First-principles data

Formula; Case; Theory; Remark; Isotropic hyperfine coupling constant of ¹⁷⁷Hf [MHz]; ¹⁷⁷Hf anisotropic hyperfine parameter b (A∥ = a + 2b) [MHz]
baddeleyite-type HfO₂; substitutional Zr on the Hf site adjacent to the H interstitial (Zr_Hf–Hᵢ), charge 0, spin 1/2, about C1 symmetry, nucleus: Hf with 7 O at 2.05 to 2.25 Å, 3.53 Å from the atom with the most spin; r²SCAN on HSE06 geometries; "hardly checked against measurements for such a metal; this charge is never the stable one; the isotropic part lacks core polarization"; 9.28; -0.34